First-principles data

According to r2SCAN+DMFT at 600 K with a fixed double counting, paramagnetic, HfFe (space group Pm$\bar{3}$m) (double counting: fixed, bands: r2scan, kelvin: 600) has a calculated paramagnetic-phase band gap from dynamical mean-field theory of 0.0 eV, a DMFT mass enhancement of 1.24, a DMFT Sommerfeld coefficient C$_{el}$/T per formula unit of 1.3 mJ/(mol K²), a largest screened local moment along one axis from paramagnetic DMFT of 0.09 Bohr magnetons and a max. local √⟨m_z²⟩ (DMFT) of 1.55 Bohr magnetons. At the PBEsol+DMFT at 600 K with a fixed double counting, paramagnetic level, Co$_9$B (space group Cmcm) (double counting: fixed, bands: pbesol, kelvin: 600) shows a calculated paramagnetic-phase band gap from dynamical mean-field theory of 0.0 eV, a DMFT mass enhancement of 3.60, a DMFT Sommerfeld coefficient C$_{el}$/T per formula unit of 415.5 mJ/(mol K²), a largest screened local moment along one axis from paramagnetic DMFT of 1.24 Bohr magnetons and a max. local √⟨m_z²⟩ (DMFT) of 1.74 Bohr magnetons.